Calculated properties

When a neutral Al vacancy (site 1 of 2) in hexagonal InAl2N3 (P63mc) (36-atom simulation cell, with respect to the elemental phases) is calculated with SevenNet-0 (machine-learned potential), the E_form is 8.2 eV.